formula	symmetry	method	mean atomic volume [Å³/atom]
Na<sub>3</sub>AuO	No. 221	r2SCAN	19